compound, symmetry, system, theory, remark, IP [eV]
LiO (11-20) surface, P-6m2, 9.3 Å film, PBEsol, -, 3.80
ordered InAs0.8Sb0.2 (100) surface, Imm2, 4.4 Å film, PBEsol, -, 5.04
Cd4SnSe5 (100) surface, I4/mmm, 8.1 Å film, PBEsol, -, 5.21
InSbSTe2, Pm, "freestanding sheet, 1 layer", HSEsol, doubtful, 5.76
Cs3TaO4 (100) surface, I-42m, 9.2 Å film, HSE06, -, 5.16
Sr2CaBN3 (110) surface, P4/mmm, 10.4 Å film, rev-vdW-DF2, -, 2.84
NiCuS4, C2/c, "sheet, 1 layer", HISS, "doubtful: the k-points may have missed a band edge, or a crossing of bands", 5.70
Sc2Te3 (11-20) surface, R-3, 3.5 Å film, EV93, -, 4.73
CaZrV2O8 (100) surface, I-4m2, 3.5 Å film, PBEsol, -, 7.13
HfZrSnS6, R3, "sheet, 3 layers", rVV10, -, 6.63
WSTe, -, "neutral S vacancy defect (Vac(S)) in a sheet, 36-atom cell", PBEsol, -, 4.97
BaSiSe3 (001) surface, C2/m, 10.7 Å film, vdW-DF3-opt1, -, 5.17
ZrS2Br2, C2/m, "freestanding sheet, 2 layers", r²SCAN+D3(BJ), -, 6.37
ReSeTe, -, "neutral Te-on-Se antisite defect (Te(Se)) (site 2 of 2) in a sheet, 36-atom cell", HSE06, doubtful, 5.32
YBr3, -, "neutral Br vacancy in a sheet, 32-atom cell", HSE06, doubtful: the cell's symmetry or starting geometry may have kept it from a lower structure, 3.45
orthorhombic Sb2O3 (001) surface, Pccn, 10.8 Å film, PBEsol, -, 5.35